{"formula": "orthorhombic PtNa₂Se₂", "sg": "Cmc2₁", "xc": "DD-r2SCANH with spin-orbit coupling", "DD-r2SCANH minimum direct gap minus fundamental gap [eV]": 0.45}
{"formula": "Cd4BeSe5", "sg": "I-4", "xc": "DD-r2SCANH with spin-orbit coupling", "DD-r2SCANH minimum direct gap minus fundamental gap [eV]": 0.00}
{"formula": "tetragonal RhSbO₄", "sg": "I4₁md", "xc": "DD-r2SCANH with spin-orbit coupling", "DD-r2SCANH minimum direct gap minus fundamental gap [eV]": 0.16}
{"formula": "monoclinic ThBiOF₅", "sg": "P2₁/m", "xc": "DD-r2SCANH with spin-orbit coupling", "DD-r2SCANH minimum direct gap minus fundamental gap [eV]": 0.01}
{"formula": "SrCaAl4O8", "sg": "Imm2", "xc": "DD-r2SCANH with spin-orbit coupling", "DD-r2SCANH minimum direct gap minus fundamental gap [eV]": 0.31}
{"formula": "trigonal ScSrLiF₆", "sg": "P312", "xc": "DD-r2SCANH with spin-orbit coupling", "DD-r2SCANH minimum direct gap minus fundamental gap [eV]": 0.05}
{"formula": "trigonal Ac₃TlK₂Se₆", "sg": "P3̄m1", "xc": "DD-r2SCANH with spin-orbit coupling", "DD-r2SCANH minimum direct gap minus fundamental gap [eV]": 0.33}
{"formula": "tetragonal MoCu₂Se₄", "sg": "P4̄2m", "xc": "DD-r2SCANH with spin-orbit coupling", "DD-r2SCANH minimum direct gap minus fundamental gap [eV]": 0.47}
{"formula": "tetragonal AuRbI₂", "sg": "I4̄2m", "xc": "DD-r2SCANH with spin-orbit coupling", "DD-r2SCANH minimum direct gap minus fundamental gap [eV]": 0.21}
{"formula": "TiNbN3", "sg": "R-3", "xc": "DD-r2SCANH with spin-orbit coupling", "DD-r2SCANH minimum direct gap minus fundamental gap [eV]": 0.08}
{"formula": "orthorhombic Al₂CaSr₅O₈F₂", "sg": "Fmm2", "xc": "DD-r2SCANH with spin-orbit coupling", "DD-r2SCANH minimum direct gap minus fundamental gap [eV]": 0.42}
{"formula": "trigonal BeLi₂F₄", "sg": "P3̄m1", "xc": "DD-r2SCANH", "DD-r2SCANH minimum direct gap minus fundamental gap [eV]": 0.00}
{"formula": "tetragonal AuKF₄", "sg": "I4/mcm", "xc": "DD-r2SCANH with spin-orbit coupling", "DD-r2SCANH minimum direct gap minus fundamental gap [eV]": 0.01}
{"formula": "tetragonal Ba₂RaBr₆", "sg": "I4/mmm", "xc": "DD-r2SCANH with spin-orbit coupling", "DD-r2SCANH minimum direct gap minus fundamental gap [eV]": 0.03}
{"formula": "chalcopyrite CdSiAs₂", "xc": "DD-r2SCANH with spin-orbit coupling", "DD-r2SCANH minimum direct gap minus fundamental gap [eV]": 0.00}
{"formula": "orthorhombic VCu₂LiO₄", "sg": "Pmn2₁", "xc": "DD-r2SCANH with spin-orbit coupling", "DD-r2SCANH minimum direct gap minus fundamental gap [eV]": 0.06}
{"formula": "rhombohedral SnKBr₅", "sg": "R32", "xc": "DD-r2SCANH with spin-orbit coupling", "DD-r2SCANH minimum direct gap minus fundamental gap [eV]": 0.10}
{"formula": "triclinic BiKP₂O₇", "sg": "P1", "xc": "DD-r2SCANH with spin-orbit coupling", "DD-r2SCANH minimum direct gap minus fundamental gap [eV]": 0.23}
{"formula": "Ba3HfSn2O9", "sg": "P-3m1", "xc": "DD-r2SCANH with spin-orbit coupling", "DD-r2SCANH minimum direct gap minus fundamental gap [eV]": 0.22}
{"formula": "tetragonal InNaTe₂", "sg": "I4/mcm", "xc": "DD-r2SCANH with spin-orbit coupling", "DD-r2SCANH minimum direct gap minus fundamental gap [eV]": 0.27}
{"formula": "tetragonal VLi₃O₄", "sg": "I4̄2m", "xc": "DD-r2SCANH", "DD-r2SCANH minimum direct gap minus fundamental gap [eV]": 0.06}
{"formula": "monoclinic BiB₃O₆", "sg": "C2", "xc": "DD-r2SCANH with spin-orbit coupling", "DD-r2SCANH minimum direct gap minus fundamental gap [eV]": 0.43}
{"formula": "HfTiO4", "sg": "I41/amd", "xc": "DD-r2SCANH with spin-orbit coupling", "DD-r2SCANH minimum direct gap minus fundamental gap [eV]": 0.00}
{"formula": "orthorhombic Pt₂NiK₂S₄", "sg": "Fmmm", "xc": "DD-r2SCANH with spin-orbit coupling", "DD-r2SCANH minimum direct gap minus fundamental gap [eV]": 0.02}